alpha-tungstia [P4/ncc, no. 130] by HSE06@PBE => calculated smallest direct gap 2.637 eV; vs expt.: WO3 (P21/c): smallest direct gap 3.5 eV (direct optical gap, photoelectrochemical)
KHg2 [Imma, no. 74], substitutional Sr impurity at the K site (Sr_K), 1/8 substitution by PET-OMAD-S (machine-learned potential) => substitution energy -0.67 eV